formula & space group & case & theory & remark & result \\
\hline
acid hydrolysis of the Si–N bond in the silicon nitride cluster model Si(NH$_2$)$_2$(OH)-NHSiH$_3$ by H$_3$O⁺ in aqueous solution & - & 6 additional explicit H₂O, etchant at 1 mol L⁻¹, associative reaction path & r2SCAN-D4/SMD//B3LYP-D4 & this method missed its lab check; probably overstates the barrier, as another protonated group would leave first; ωB97M-V's Si-N barriers are far below those from measured etch rates & activation free energy at 25 °C (largest rise from the reactants or any earlier minimum) 59.0 kJ mol⁻¹; log10 of the Eyring rate constant per bond (s⁻¹) at 25 °C and 1 M etchant 2.5 \\
Hf(NEtMe)4 adsorbed on bare hexagonal La2O3(0001) & - & molecular adsorption, coverage 0.83 nm⁻² & RPBE-D3//r2SCAN+rVV10 & not checked against measurements & adsorption energy E$_{ads}$ (negative = exothermic) -2.11 eV \\
SiO$_2$ on strained Si$_{0.75}$Ge$_{0.25}$(110) lattice-matched in plane to Si & - & O atom (bonded to 2 Si at 1.61 to 1.62 Å with an angle of 153°; 2.5 Å from the defect's centre; 4.9 Å into the amorphous SiO2 from the other interface) at an O vacancy (charge 0; 5.5 Å into the amorphous SiO2 from the interface) in a stack & r2SCAN ΔSCF on HSE06 geometries & atoms' shifts narrowly missed their lab check; one small model of the interface & change in the same atom's O 1s binding energy on introducing the defect -0.12 eV \\
corundum (aluminum(III) oxide) & - & $\mathrm{V_{O}}$-$\mathrm{C_{O}}$ associate, overall spin moment 0 μB when the defect charge is +2, 1 μB when it is +1, metastable arrangement when it is +1 & HSE06 + one-dimensional multiphonon theory & it has rearranged away from the named sites; a lower electronic state was found; the carrier changes its orbital on the way; from an extrapolated curve; such values missed their lab check badly, and real capture can be far faster & hole capture cross section by direct multiphonon emission at 300 K for the defect in charge state +1 2e-21 cm²; hole capture cross section by direct multiphonon emission at 150 K for the defect in charge state +1 1.4e-22 cm²; hole capture cross section by direct multiphonon emission at 450 K for the defect in charge state +1 1.1e-20 cm²; hole trapping coefficient at 300 K via direct multiphonon emission, trap charge state +1 prior to capture 1.6e-14 cm³/s; activation energy of the hole capture cross section near 300 K for charge state +1 0.11 eV \\
gaseous Mo(NtBu)2F2 & - & name: bis(tert-butylimido)difluoromolybdenum & G0W0@ωB97X-D3(BJ)//ωB97X-D3(BJ) & not checked against measurements & BE of occupied level 13 (levels counted from the highest, degeneracies grouped) 14.6 eV; BE of occupied level 14 (levels counted from the highest, degeneracies grouped) 15.1 eV; BE of occupied level 15 (levels counted from the highest, degeneracies grouped) 15.2 eV; BE of occupied level 16 (levels counted from the highest, degeneracies grouped) 15.4 eV; BE of occupied level 17 (levels counted from the highest, degeneracies grouped) 15.6 eV; BE of occupied level 18 (levels counted from the highest, degeneracies grouped) 15.6 eV \\
interstitial chlorine near the interface between Si$_4$O$_5$N$_2$ and Si(001) & - & d = 0.1 Å into Si from interface 2, 1-fold Si coordination for q = +1, 1-fold for q = -1 & HISS & one site in one model; includes a wider rearrangement of the stack; the defect moves or rebonds away from this site; not converged with the cell's size; the same calculation in HSE06 missed its lab check & energy of the +1/-1 charge transition level above the valence-band maximum of silicon 1.04 eV \\
bare InP(110) surface & - & Cl atom (bonded to In of the surface) of reacted SiCl4 (split into Cl3Si (on P) and Cl (on In)), adsorbed at a surface density of 0.68 × 10¹⁴ per cm² & r2SCAN on r2SCAN+rVV10 geometries & other products may be lower & Bader atomic charge q(Cl) in the electronic ground state -0.63 e; Cl Bader charge (core-hole state, incl. hole charge) 0.06 e; extra electrons in the adsorbate's Bader volumes with the core hole relative to the ground state (overestimate of charge transfer) 0.27 \\
gaseous BrNO & - & name: nitrosyl bromide & binary-encounter-Bethe (BEB) theory on G0W0 levels//ωB97X-D3(BJ) & not checked against measurements & 100 eV total electron ionisation (EI) cross-section 7.21 Å²; 200 eV total electron ionisation (EI) cross-section 5.73 Å²; 500 eV total electron ionisation (EI) cross-section 3.38 Å²; 1000 eV total electron ionisation (EI) cross-section 2.06 Å² \\
In$_2$O$_3$ in non-crystalline form & - & reaction In-O + H2S → In-SH + H-O of one molecule with one In-O bond, after reaction at one 2.12 Å bond chosen for a low-lying TS, a site with 6 O neighbors on the attacked In and 3 In on the leaving O, at 93° and 102° to the bond & r2SCAN+rVV10 & a learned potential made the glass; other bonds change too; the molecule falls apart with no barrier & In···O separation of the attacked centre and the leaving atom 3.83 Å; In–S distance (attacked atom to the molecule's S) 2.56 Å; internuclear distance r from the transferred H to the S of the attacking molecule 2.11 Å; d(O_leaving–H_transferred) 0.98 Å \\
indium gallium zinc oxide (InGaZnO$_4$) & P2/m & $\mathrm{Li_{Zn}}$-$\mathrm{Al_{Ga}}$ associate, ordered cation arrangement, net magnetization 1 μB (q = 0), 0 μB (q = -1) & DD-r2SCAN + one-dimensional multiphonon theory with HSE06 coupling & the pair isn't bound at some charges; such values missed their lab check badly, and real capture can be far faster & direct nonradiative multiphonon electron capture cross section at T = 300 K, initial charge state 0 1.4e-21 cm² \\
gas-phase reaction Mo(N(CH3)2)4 + cyclo[NHSiH2NHSiH2] → Mo(NHSiH2NHSiH2N(CH3)2)(N(CH3)2)3 & - & second reactant: a molecular model of a silazane ring of two Si; surface modeled: silicon nitride & PW6B95-D3(BJ)//ωB97X-D3(BJ) & not checked against measurements; a structure keeps a stray imaginary mode & reaction enthalpy ΔH$_r$ (298 K) -93.1 kJ mol⁻¹ \\
alpha-quartz silicon(IV) oxide & - & $\mathrm{Tc_{Si}}$ defect, charge -1, spin 2, about C2 symmetry, nucleus: Tc with 4 O at 1.93 to 1.97 Å, part of the defect and with the most spin & r2SCAN on HSE06 geometries & - & local spin population from Voronoi analysis 3.222 electrons \\
Pt(111)-electrode/monoclinic HfO$_2$(010)/Pt(111)-electrode structure & - & O atom (bonded to 4 Hf at 2.09 to 2.69 Å; 2.5 Å from the defect's centre; 4.3 Å into the monoclinic HfO2(010) from the electrode's outer plane) at interstitial F (1.9 Å into the monoclinic HfO2(010) from the electrode's outer plane) in a stack & PBEsol ΔSCF on r2SCAN geometries & atoms' shifts narrowly missed their lab check; one small model of the interface & change in the same atom's O 1s binding energy on introducing the defect -0.24 eV; initial-state part of the defect-induced O 1s BE shift (same atom, with vs. without the defect) -0.35 eV; screening part of the defect-induced O 1s core-level shift (same atom, with vs. without the defect) 0.11 eV \\
gas-phase oxidative addition NbCp(CO)3 + CH4 → NbH(CH3)Cp(CO)3 & - & - & transition-state theory with Eckart tunneling on r2SCAN-D4//ωB97X-D3(BJ) & the same calculation in ωB97M-V missed its lab check on rates; part of the path wasn't followed, so the barrier may be higher; may be far slower at low pressure & base-10 logarithm of the limiting high-pressure rate constant k$_∞$ in cm³ molecule⁻¹ s⁻¹ at 100 °C -20.6; base-10 logarithm of the limiting high-pressure rate constant k$_∞$ in cm³ molecule⁻¹ s⁻¹ at 200 °C -19.0; base-10 logarithm of the limiting high-pressure rate constant k$_∞$ in cm³ molecule⁻¹ s⁻¹ at 300 °C -17.8; base-10 logarithm of the limiting high-pressure rate constant k$_∞$ in cm³ molecule⁻¹ s⁻¹ at 400 °C -17.0 \\
transition state of the gas-phase protolysis Ni(CH2CHCH2)Cp + HN(CH3)2 → Ni(N(CH3)2)Cp + CH3CHCH2 & - & reaction path with spin multiplicity 1 & ωB97X-D3(BJ) & - & bond-forming H···C distance 1.30 Å; Mayer bond order between the bond-forming H and C atoms 0.68 \\
a single Pb adatom on Ag(111) & - & - & transition-state theory on RPBE with r2SCAN+rVV10's prefactor & the same calculation in r2SCAN+rVV10 missed its lab check on barriers; only a scale, as the barrier is under 3 kT & single-path hopping rate in the most favourable direction at 25 °C 2.2e+11 s⁻¹; single-path hopping rate in the most favourable direction at 100 °C 2.9e+11 s⁻¹; single-path hopping rate in the most favourable direction at 250 °C 3.9e+11 s⁻¹; single-path hopping rate in the most favourable direction at 400 °C 4.7e+11 s⁻¹ \\
(111) facet of MgO, hydroxylated to 13.1 bridging OH per nm² & - & surface O atom (bonded to H and 3 Mg, and to Zn of the adsorbate; donating an H bond to O; 0.2 Å above the adsorbate-free surface's top heavy atom) beside intact adsorbed ZnEt2, adsorbed at a surface density of 1.09 × 10¹⁴ per cm² & PBEsol ΔSCF on r2SCAN+rVV10 geometries & its lab check passed, but had no case like this & O 1s core ionization energy (relative to the vacuum level of the surface with no adsorbate, calibrated using one experimental peak) 534.23 eV; O 1s relative binding energy (substrate line set to zero) 1.87 eV \\
rutile SnO2 & P42/mnm & In on Sn's site next to Nb on Sn's site, charge +1, spin 1/2, about Cs symmetry, nucleus: Nb with 6 O at 1.90 to 2.05 Å, part of the defect, 5.02 Å from the atom with the most spin & PBEsol on HSE06 geometries & not checked against measurements & ⁹³Nb quadrupole coupling constant e²Qq/h 33.4 MHz \\
homogeneous gas reaction in which Ir(CH$_2$CHCH$_2$)(CO)$_2$ oxidatively adds SiH$_4$ to afford IrH(CH$_2$CHCH$_2$)(SiH$_3$)(CO)$_2$ & - & - & ωB97M-V//ωB97X-D3(BJ) & this method missed its lab check on transition metals' reaction enthalpies & reaction enthalpy ΔH$_r$ (298 K) -81.1 kJ mol⁻¹; molar Gibbs energy change on reaction at 100 °C and a pressure of 1 bar -27.5 kJ mol⁻¹; molar Gibbs energy change on reaction at 200 °C and a pressure of 1 bar -12.9 kJ mol⁻¹; molar Gibbs energy change on reaction at 300 °C and a pressure of 1 bar 1.6 kJ mol⁻¹; molar Gibbs energy change on reaction at 400 °C and a pressure of 1 bar 15.9 kJ mol⁻¹ \\
H_i in the subsurface of the TiN(100) face & - & H coverage of 1.4 atoms/nm², most favorable site at most 2.15 Å beneath the surface & rev-vdW-DF2 & - & maximum host-atom displacement Δr$_{max}$ 0.26 Å; host deformation energy 0.79 eV \\
o-phase Hf$_{0.5}$Zr$_{0.5}$O$_2$ with W(001) top and bottom electrodes & - & interstitial H (1.5 Å into the orthorhombic Hf0.5Zr0.5O2 from the electrode's outer plane that the polarization points away from; nearest its centre are H at 0.0 Å, W at 1.8 Å and Zr at 2.1 Å) in a stack & PBEsol on r2SCAN geometries & atoms' shifts narrowly missed their lab check; one small model of the interface & W 4f ΔBE due to the defect (initial state, single atom, r = 2.8 Å from the defect centre) 0.07 eV; O 1s ΔBE due to the defect (initial state, single atom, r = 3.1 Å from the defect centre) -0.02 eV; O 1s ΔBE due to the defect (initial state, single atom, r = 3.3 Å from the defect centre) 0.02 eV; W 4f ΔBE due to the defect (initial state, single atom, r = 3.4 Å from the defect centre) -0.03 eV; defect-induced W 4f XPS binding energy shift in the initial-state approximation for the one atom of the lower-valued of 2 types located 3.5 Å from the center of the defect -0.03 eV; initial-state W 4f core-level shift (CLS) in binding energy due to the defect for a single atom at 3.5 Å from its centre (higher in value of 2 inequivalent sites there) 0.04 eV \\
interstitial N in the subsurface of Si-terminated ZrSi$_2$(021) & - & axes c < a < b, the most weakly bound atom of an adsorbed layer of 9.8 N atoms/nm² (6 per cell), with the others left on the surface, most stable site 2.58 to 5.16 Å deep & r2SCAN+rVV10 on rescaled rev-vdW-DF2 geometries & the same calculation in rev-vdW-DF2 missed its lab check on pure metals; the layer reconstructs the surface, and other reconstructions may be lower & E − E(N on surface) 2.06 eV \\
monoclinic zirconium(IV) oxide & P2$_1$/c & $\mathrm{Ge_{Zr}}$-$\mathrm{Ga_{Zr}}$ associate, 0 charge state, S = 1/2, symmetry close to C1 & r2SCAN on HSE06 geometries & a lower, rearranged state exists & integrated spin density summed over all Ga sites -0.01 electrons; integrated spin density summed over all Ge sites -0.01 electrons; integrated spin density summed over all O sites 1.02 electrons; integrated spin density summed over all Zr sites -0.01 electrons \\
amorphous indium gallium zinc oxide with an atomic ratio of In:Ga:Zn = 4:1:1 & - & O atom (bonded to 2 In, 1 Ga and 1 Zn; 3.42 Å from the defect) at interstitial H (charge -1; as a hydroxyl; nearest metals Zn at 2.4 Å, In at 2.5 Å, Zn at 2.7 Å, In at 2.8 Å and In at 3.0 Å) & LAK on r2SCAN geometries & such values missed their lab check; a learned potential made the glass; it may ionize in a larger cell; metals trap two of the electrons, and in HSE06 such forms are almost never as stable as charge +1 & ¹⁷O QCC (C_Q) 2.38 MHz \\